First-principles data

Task: estimate the LDA result for an SnS-type monolayer of SnTe (at +4% strain along the zigzag axis with the other axis held, in a form with no polar shift, on the polar form's lattice) (remark: not checked against measurements; the polar form is unstable).
Answer: relative energy (polar phase set to zero) 0.14 meV per 4-atom cell

Q: What does HSE06 on r²SCAN+rVV10 geometries give for an SnS-type monolayer of GeSe (at -2% biaxial strain, in a form with no polar shift, on the polar form's lattice) (remark: not checked against measurements)?
A: The relative energy (polar phase set to zero) is 428.76 meV per 4-atom cell.

Q: What does PBEsol give for a two-dimensional GeS monolayer with the SnS-type lattice (at +4% strain along the zigzag axis with the other axis held, in a form with no polar shift, on the polar form's lattice) (remark: not checked against measurements)?
A: The relative energy (polar phase set to zero) is 98.82 meV per 4-atom cell.

Task: estimate the LDA result for an SnS-type monolayer of SnSe (at -2% strain along the zigzag axis with the other axis held, in a form with no polar shift, on the polar form's lattice) (remark: not checked against measurements; it has no polar well).
Answer: relative energy (polar phase set to zero) 0.00 meV per 4-atom cell

Q: What does LDA give for an SnS-type monolayer of SnS (at +2% strain along the zigzag axis with the other axis held, in a form with no polar shift, on the polar form's lattice) (remark: not checked against measurements; the polar form has no barrier to reversal)?
A: The relative energy (polar phase set to zero) is 1.31 meV per 4-atom cell.